{"compound": "monoclinic TaPtS₂Se₂", "space_group": "Cm, No. 8", "system": "sheet, 2 layers", "method": "HSE06+D3(BJ)", "remark": "doubtful", "WF [eV]": 4.72}
{"compound": "tetragonal Ca₅Zn₄Ga", "space_group": "P4/mmm, No. 123", "system": "(101)-oriented surface, 10.6 Å film", "method": "r²SCAN", "WF [eV]": 3.09}
{"compound": "cubic MgLaCuZn", "space_group": "F4̄3m, No. 216", "system": "(110)-oriented surface, 7.3 Å film", "method": "MS-PBEl", "WF [eV]": 3.02}
{"compound": "WAlO4", "space_group": "Cmmm", "system": "(010) surface, 13.3 Å film", "method": "GGA-PBEsol", "WF [eV]": 5.14}
{"compound": "tetragonal SrMg₂PtGe", "space_group": "I4mm, No. 107", "system": "(100)-oriented surface, 8.8 Å film", "method": "HSE", "WF [eV]": 3.42}
{"compound": "Pd2B", "space_group": "Pnnm", "system": "(010) surface, 12.7 Å film", "method": "HSE", "WF [eV]": 4.48}
{"compound": "orthorhombic Hf₂TiN", "space_group": "Immm, No. 71", "system": "(010)-oriented surface, 4.1 Å film", "method": "r2SCAN+SOC", "WF [eV]": 3.29}
{"compound": "monoclinic TaMo₄S₁₀", "space_group": "Cm, No. 8", "system": "sheet, 2 layers", "method": "SG4", "WF [eV]": 5.69}